Computed values

With r2SCAN-D4//ωB97X-D3(BJ), we obtain for the gas-phase dissociative electron attachment e⁻ + AlMeEt → AlEt + CH3⁻ (remark: not checked against measurements) a thermochemical onset at 0 K of 2.17 eV.